DFT results

Ta4ReWMn2 (Pmm2) by HSE06 -> bulk elastic modulus 264 GPa
monoclinic ordered Mg0.25Cd0.625Hg0.125Te (Cm) by SevenNet-0+D3(BJ) (machine-learned potential) -> bulk elastic modulus 39 GPa
rhombohedral RuRh2Co (R-3m) by PBEsol -> bulk elastic modulus 283 GPa
La4Hf3O12 (R-3) by MACE-MPA-0 (machine-learned potential) -> bulk elastic modulus 146 GPa